Simulation summary

## [Ge(OH)6]2- in aqueous media, oct., spin mult. 1
B3LYP-D4/C-PCM with no outer waters results
bond length from Ge to hydroxide: 1.924 Å